DFT results

With r2SCAN meta-GGA, we obtain for Ca$_2$TaIr$_4$Ga$_3$ [P$\bar{4}$m2, tetragonal] an absorption cross section per unit volume of a small sphere in water from 400 to 700 nm of 16 μm²/μm³ and an absorption cross section per unit volume of a small sphere in water from 700 to 1350 nm of 5.2 μm²/μm³. With r2SCAN meta-GGA, we obtain for Sr$_2$PdGa$_3$Sn$_4$ [P$\bar{4}$m2, tetragonal] an absorption cross section per unit volume of a small sphere in water from 400 to 700 nm of 14 μm²/μm³ and an absorption cross section per unit volume of a small sphere in water from 700 to 1350 nm of 4.8 μm²/μm³. With r2SCAN meta-GGA, we obtain for CaTi$_2$Rh$_3$ [P4/mmm, tetragonal] an absorption cross section per unit volume of a small sphere in water from 400 to 700 nm of 11 μm²/μm³ and an absorption cross section per unit volume of a small sphere in water from 700 to 1350 nm of 5.9 μm²/μm³. Calculations on Ti2CuAu [P4mm] with r2SCAN meta-GGA yield an absorption cross section per unit volume of a small sphere in water from 400 to 700 nm of 13 μm²/μm³ and an absorption cross section per unit volume of a small sphere in water from 700 to 1350 nm of 4.0 μm²/μm³. With r2SCAN meta-GGA, we obtain for SrIr$_4$SnP$_2$ [P4/mmm, tetragonal] an absorption cross section per unit volume of a small sphere in water from 400 to 700 nm of 14 μm²/μm³ and an absorption cross section per unit volume of a small sphere in water from 700 to 1350 nm of 7.7 μm²/μm³. With r2SCAN meta-GGA, we obtain for ScHfPt$_4$Ge$_2$ [Amm2, orthorhombic] an absorption cross section per unit volume of a small sphere in water from 400 to 700 nm of 10 μm²/μm³ and an absorption cross section per unit volume of a small sphere in water from 700 to 1350 nm of 5.1 μm²/μm³. With r2SCAN meta-GGA, we obtain for Ca$_2$CuAu$_7$ [P$\bar{4}$m2, tetragonal] an absorption cross section per unit volume of a small sphere in water from 400 to 700 nm of 25 μm²/μm³ and an absorption cross section per unit volume of a small sphere in water from 700 to 1350 nm of 6.4 μm²/μm³. Calculations on NaPdH$_3$ [Pm$\bar{3}$m, cubic] with r2SCAN meta-GGA yield an absorption cross section per unit volume of a small sphere in water from 400 to 700 nm of 27 μm²/μm³ and an absorption cross section per unit volume of a small sphere in water from 700 to 1350 nm of 7.5 μm²/μm³.